Simulation summary

compound; method; remark; Γ_hop per path in the easiest direction at 25 °C [s⁻¹]; Γ_hop per path in the easiest direction at 100 °C [s⁻¹]; Γ_hop per path in the easiest direction at 250 °C [s⁻¹]
one adsorbed Bi atom on an Rh(111) substrate; transition-state theory on RPBE with PBEsol's prefactor; the same calculation in r2SCAN+rVV10 missed its lab check on barriers; 2.8e+09; 9.7e+09; 4e+10